1. gaseous CF3CH=CHCF3, name: (E)-1,1,1,4,4,4-hexafluoro-2-butene: binary-encounter-Bethe (BEB) theory on Hartree-Fock orbitals with an ωB97M-V threshold (remark: not checked against measurements) electron energy E_max at peak ionization cross section 116 eV
2. bare Ru(0001), reaction SiMe2Cl2 → SiC2H6* + Cl* + Cl* (SiMe2Cl2 = dichlorodimethylsilane), 1.01 nm² cell: rev-vdW-DF2//r²SCAN+rVV10 (remark: not checked against measurements) energy change from isolated reactants to adsorbed products, surface annealed -2.92 eV